Calculated properties

According to r²SCAN, Zr2In2N (R-3m, no. 166) has a lowest optical-branch frequency at the BZ center (negative for an imaginary mode) of 55.93 1/cm. At the PBEsol level, ScZrRuCo (P4mm, no. 99) (-2.4% biaxial strain parallel to (100)) shows a lowest optical-branch frequency at the BZ center (negative for an imaginary mode) of 118.6 1/cm. According to r²SCAN, SrLaIr (Cmcm, no. 63) (fixed SrLaCo cell) has a lowest optical-branch frequency at the BZ center (negative for an imaginary mode) of 29.37 1/cm. According to PET-MAD-S 1.6 (machine-learned potential), CsCl-type LiPd (+2% biaxial strain parallel to (111)) has a lowest optical-branch frequency at the BZ center (negative for an imaginary mode) of 352.4 1/cm. According to r²SCAN, AgCuZnGeTe4 (I-4, no. 82) ((001) in-plane biaxial strain of +1.5%, no out-of-plane cell relaxation) has a lowest optical-branch frequency at the BZ center (negative for an imaginary mode) of 44.20 1/cm. At the rVV10 level, HfMoSe3Te (P3m1, no. 156) shows a lowest optical-branch frequency at the BZ center (negative for an imaginary mode) of 17.52 1/cm. According to PBEsol, AlGaSb2O8 (P2) (+1% biaxial strain in the (001) plane) has a lowest optical-branch frequency at the BZ center (negative for an imaginary mode) of 165.4 1/cm, a mean electronic dielectric constant ε_∞ of 4.497 and a long-wavelength index of refraction (isotropic average) of 2.120. According to LDA, InS (indium monosulfide) (R-3m, no. 166) (under +1.5% shear between [11-20] and [0001]) has a lowest optical-branch frequency at the BZ center (negative for an imaginary mode) of 46.31 1/cm. According to HSE06, La2PtCu (Amm2, no. 38) (-2.4% biaxial strain parallel to (100)) has a lowest optical-branch frequency at the BZ center (negative for an imaginary mode) of 69.30 1/cm. At the r2SCAN+rVV10 level, WTe2 (tungsten ditelluride) (R3m, no. 160) shows a lowest optical-branch frequency at the BZ center (negative for an imaginary mode) of 124.6 1/cm. According to N12, L10 AuCu (P4/mmm, no. 123) (-0.8% axial strain in the [001] direction) has a lowest optical-branch frequency at the BZ center (negative for an imaginary mode) of 161.6 1/cm. At the PET-OMAD-S (machine-learned potential) level, Y2RhGe (Amm2, no. 38) shows a lowest optical-branch frequency at the BZ center (negative for an imaginary mode) of 103.1 1/cm. According to r2SCAN+D3(BJ), TiSe2Cl2 (P-1, no. 2) (fixed ZrSe2Cl2 cell) has a lowest optical-branch frequency at the BZ center (negative for an imaginary mode) of 59.15 1/cm. At the PET-OMat-S (machine-learned potential) level, CaPtSn2Si (I4mm, no. 107) shows a lowest optical-branch frequency at the BZ center (negative for an imaginary mode) of 65.51 1/cm. At the LDA level, Bi2Te5 (C2/m) shows a lowest optical-branch frequency at the BZ center (negative for an imaginary mode) of 26.33 1/cm. At the rigid-ion Morse (force field) level, NiSnO3 (nickel stannate) (R-3, no. 148) (-1.5% axial strain in the [11-20] direction) shows a lowest optical-branch frequency at the BZ center (negative for an imaginary mode) of 147.4 1/cm. At the PET-MAD-S 1.6+D3(BJ) (machine-learned potential) level, MgHgZn2S4 (R3m, no. 160) shows a lowest optical-branch frequency at the BZ center (negative for an imaginary mode) of 27.45 1/cm. According to r2SCAN+D3(BJ), Re2S3Te (Pm, no. 6) has a lowest optical-branch frequency at the BZ center (negative for an imaginary mode) of 113.5 1/cm. At the r²SCAN level, InAsO4 (indium arsenate) (I41/a, no. 88) shows a lowest optical-branch frequency at the BZ center (negative for an imaginary mode) of 125.4 1/cm. At the PET-MAD-S 1.6 (machine-learned potential) level, HfZr3N4 (Pmmm) shows a lowest optical-branch frequency at the BZ center (negative for an imaginary mode) of 113.0 1/cm. At the SevenNet-0 (machine-learned potential) level, TaNbNi (Ima2, no. 46) shows a lowest optical-branch frequency at the BZ center (negative for an imaginary mode) of 82.33 1/cm. At the PET-OMAD-S (machine-learned potential) level, Au5Ag (Cmmm, no. 65) shows a lowest optical-branch frequency at the BZ center (negative for an imaginary mode) of 68.35 1/cm. According to PBEsol, RbYS2 (P63/mmc, no. 194) has a lowest optical-branch frequency at the BZ center (negative for an imaginary mode) of 47.62 1/cm, a mean electronic dielectric constant ε_∞ of 5.019, a long-wavelength index of refraction (isotropic average) of 2.240 and a birefringence n_∥ − n_⊥ relative to the optic axis of -0.231. At the MACE-MPA-0+D3(BJ) (machine-learned potential) level, CdI2-type silicon disulfide (P-3m1, no. 164) (+1.5% biaxial strain parallel to (0001)) shows a lowest optical-branch frequency at the BZ center (negative for an imaginary mode) of 223.8 1/cm.